## PtIr3GeSi3 in Pm
PBE results
average DOS within approximately ±0.2 eV of the Fermi level: 0.252 states/eV per atom

## MgZn7O8 in Pm, -1.5% uniaxial strain along [001], other dimensions held
PBEsol results
calculated min. direct gap: 0.900 eV

## SnSb in P4/mmm
PBE results
remark: without LO-TO splitting
top zone-centre optical mode: 104 1/cm

## NiAgAl3 in P3m1, +1.2% biaxial strain in the (0001) plane
PBE results
average DOS within approximately ±0.4 eV of the Fermi level: 0.236 states/eV per atom
E(ε) − E(0): 3.248 meV/atom
mean in-plane stress σ_∥ (positive = tensile): 2.787 GPa

## TaMoSe4 in P-6m2
LAK results
average DOS within approximately ±0.2 eV of the Fermi level: 0.396 states/eV per atom

## Sb2WO6 in Aea2, -3% biaxial strain in the (001) plane
LDA results
unit-cell edge length a: 5.131 Å
lattice parameter b: 16.07 Å
lattice parameter c: 5.478 Å
crystallographic density D_x: 7.694 g cm⁻³
⟨d_NN⟩: 1.919 Å
distance from tungsten to the closest atom in its first coordination shell: 1.792 Å
experiment: unstrained Sb2WO6 (tungstibite, P21212): density 6.9 g/cm³ (single crystal)

## TaCoW2 in F-43m
PBEsol results
remark: not the ground state
crystallographic density D_x: 16.87 g cm⁻³
⟨d_NN⟩: 2.688 Å
unit-cell edge length a: 6.207 Å
mean distance between the cobalt site and the 8 closest atoms: 2.688 Å

## MgAuSn in F-43m, on the lattice of MgCuSn
MS2 results
calculated electronic band gap: 0.0 eV